r2SCAN+rVV10 run on cristobalite-like germanium diselenide in I-42d, No. 122, substitutional Re on the Ge site (ReGe) (remark: this charge state isn't settled) finished: r_min(Re–Se), charge state q = -2 = 2.32 angstrom, Re displacement from the ideal lattice site, charge state -2 = 0.45 angstrom, r_min(Re–Se), charge state q = -3 = 2.28 angstrom, Re displacement from the ideal lattice site, charge state -3 = 0.53 angstrom
r2SCAN+rVV10 run on orthorhombic Sb2Se3 in Pnma, Re on Sb's site, on the 4c site with 5 Se neighbours at a mean 2.84 Å (remark: this charge state isn't settled) finished: r_min(Re–Se), charge state q = 0 = 2.39 angstrom, Re displacement from the ideal lattice site, charge state 0 = 0.31 angstrom, r_min(Re–Se), charge state q = -1 = 2.41 angstrom, Re displacement from the ideal lattice site, charge state -1 = 0.27 angstrom